First-principles data

compound; symmetry; case; theory; remark; result
KAs₄O₆Br; P6/mmm, #191; -; DD-RSH-CAM; -; "calculated maximum gap around the Fermi energy 5.644 eV; calculated gap between the highest occupied and lowest unoccupied levels 5.644 eV"
double perovskite ReCdBa₂O₆; -; point defect Lu(Ba), 1-in-8 replacement; optB88-vdW; -; "density of states within about 0.4 eV of the Fermi energy 0.413 states/eV per atom; spin polarisation in the vicinity of the Fermi level 59.15 %; total spin magnetic moment of the cell 5.044 Bohr magnetons; maximum atom-resolved spin moment 0.908 Bohr magnetons"
tetragonal lead titanate; P4mm, #99; point defect H(O) (1-fold site), 1-in-18 replacement; OFR2; doubtful; "total spin magnetic moment of the cell 0.333 Bohr magnetons; maximum atom-resolved spin moment 0.211 Bohr magnetons"
CdRaSbF; P4/nmm, #129; point defect V(Sb)⁰, 32-atom host supercell; HSE06; -; "calculated maximum gap around the Fermi energy 0.501 eV; calculated gap between the highest occupied and lowest unoccupied levels 0.000 eV"
Zn3S2Te; P3m1; I substituting for S (site 1 of 2), 5.56% I; r2SCAN; -; "unit-cell edge length a 4.030 Å; length of lattice vector c 9.823 Å; average distance from the dopant site to its 4 nearest neighbors 2.821 Å; relative change in volume per atom 2.709 %"
InPdCa₂; P4/mmm, #123; -; r2SCAN; -; "unit-cell edge length a 3.600 Å; length of lattice vector c 7.639 Å; crystallographic density D_x 5.054 g/cm³; avg. NN distance r_NN 3.125 Å; minimum atomic pair distance r_min 3.063 Å"
In3AlAs4; R-3m; -; HSE06; -; density of states within about 0.4 eV of the Fermi energy 0.400 states/eV per atom
Sb₂Ga₂O₄SeS; I4mm, #107; -; GAM; -; ΔH_f -0.98 eV/atom
Mo₃Zn₂O₈; P6₃mc, #186; point defect As(O) (next to 2 Mo and 1 Zn), 1-in-16 replacement; r2SCAN; -; average distance from the dopant site to its 3 nearest neighbors 2.412 Å
ordered Ta₀.₂Nb₀.₈ (001) surface; I4/m, #87; film thickness 9.8 Å; r2SCAN; -; density of states within about 0.2 eV of the Fermi energy 0.877 states/eV per atom
Pt₂ScLa₂; P4/mbm, #127; point defect Zn(Pt), 1-in-12 replacement; r2SCAN; -; density of states within about 0.4 eV of the Fermi energy 1.002 states/eV per atom
Ga₂InTeSe₂; P1, #1; point defect V(Te)⁰ (next to 3 Ga), 36-atom host supercell, chemical potentials taken from the elemental phases; rVV10; -; E_f 1.90 eV
ordered PbS₀.₆Te₀.₄; R3̄m, #166; -; LDA; doubtful: it includes the strain energy of another functional's geometry; ΔH_f -0.46 eV/atom
Zn₂HgMgTe₄; P3m1, #156; point defect V(Mg)⁰, 32-atom host supercell; HSE06; doubtful: the moment doesn't fit the electron count, so bands are partly filled on this k-mesh; "calculated maximum gap around the Fermi energy 1.200 eV; calculated gap between the highest occupied and lowest unoccupied levels 0.000 eV; total spin magnetic moment of the cell 1 Bohr magnetons; maximum atom-resolved spin moment 0.270 Bohr magnetons"
KIrS2; R3m; (11-20) surface, 16.6 Å film; r2SCAN; -; E_vac − E_CBM 2.77 eV
Al₂Ga₃InAs₂Sb₄; P1, #1; -; PBEsol; doubtful: the gap is so narrow that the bands may be inverted; m_e* 0.03 m_e
Ti4In3; P63/m; -; PET-OMat-S (machine-learned potential); -; lowest zone-center optical phonon frequency (negative if imaginary) 68.01 cm⁻¹
InHf₄C₂Sb (112̄0) surface; P6̄m2, #187; film thickness 6.7 Å; LDA; -; calculated electronic band gap 0.00 eV
CdCa₂As₂ (010) surface; Cmc2₁, #36; film thickness 16.2 Å; PBEsol; -; valence band maximum below the vacuum level 3.32 eV
LaPSe; Pnma, #62; point defect V(Se)⁰, 24-atom host supercell, chemical potentials taken from the elemental phases; HSE06; doubtful: it includes the strain energy of another functional's geometry; E_f 2.93 eV
SnBaS₃; Pnma, #62; -; PET-MAD-S 1.6 (machine-learned potential); -; volume per atom 24.9 Å³/atom
Zn₂CaBaGe₂ (112̄0) surface; P3̄m1, #164; film thickness 8.7 Å; PBEsol; -; density of states within about 0.2 eV of the Fermi energy 0.172 states/eV per atom
MgZr5Zn4; P4/mmm; -; PET-OMat-S (machine-learned potential); -; ΔH_f -0.21 eV/atom
TiSiC₂ (100) surface; P4̄m2, #115; film thickness 14.3 Å; PBEsol; -; E_vac − E_CBM 3.84 eV
Pd₄Sc₃Mg₂ (101̄0) surface; P3̄m1, #164; film thickness 7.9 Å; PBEsol; -; density of states within about 0.2 eV of the Fermi energy 0.825 states/eV per atom
Zr3AlC2 MAX phase; P63/mmc; In substituting for Zr (6-fold site), 1 in 18; PBEsol; -; density of states within about 0.4 eV of the Fermi energy 0.325 states/eV per atom
PbSi₃; P4̄m2, #115; point defect Ga(Pb), 1-in-8 replacement; r2SCAN; -; "unit-cell edge length a 4.038 Å; length of lattice vector c 5.849 Å; average distance from the dopant site to its 4 nearest neighbors 2.411 Å; relative change in volume per atom -1.935 %"
CuCsS; Cmcm, #63; point defect Se(S), 1-in-12 replacement; LDA; doubtful: it includes the strain energy of another functional's geometry; ΔE_sub 0.42 eV
GaAuBrI₃; P1, #1; two-dimensional (2D) nanosheet, layer number N = 1; r2SCAN+D3(BJ); -; m_h* (harmonic average over directions) 1.372 m_e
PdPt₄Zr (010) surface; Cmcm, #63; film thickness 5.9 Å; HSE06; -; workfunction 4.64 eV
Pt₂NbTaSi₂; Pmn2₁, #31; -; HSE06; -; density of states within about 0.4 eV of the Fermi energy 0.389 states/eV per atom
Sr2Sn; Pnma; (001) surface, 5.0 Å film; HSE06; -; E_vac − E_CBM 1.80 eV